Formula & System & Functional & Remark & Result \\
\hline
fluorine incorporated in place of oxygen in a low-density amorphous InGaZnO4 network (mass density 4.75 g/cm³) & charge -1, as a fluoride ion, with two electrons trapped near it, with F bonded to Ga at 1.96 Å, In at 2.29 Å & r2SCAN & a learned potential made the glass; in a larger cell the conduction band may take its electrons; the ion has left its site, so it's more like an interstitial near a neutral vacancy & maximum harmonic wavenumber ν̃_max of the defect atoms, host held fixed 372 cm⁻¹; net Bader charge of that fluorine atom -0.81 e \\
amorphous SiO2 surface bearing 4.1 OH groups per nm² & reaction [CHO2]* + HfCp(NMe2)3 → NMe2* + [CHO2]Hf(C5H5)(NMe2)2 (HfCp(NMe2)3 = (cyclopentadienyl)tris(dimethylamido)hafnium) at a full inhibitor layer of HCOOH (bound by HCOOH + OH* → CHO2* + H2O; 4.1 per nm²), less one molecule per cell,, 1.45 nm² cell & optB88-vdW//r²SCAN+rVV10 & not checked against measurements; one patch of a glass that a learned potential made; the slab has a lower form & adsorbed-product state energy with respect to the isolated reactants -1.01 eV \\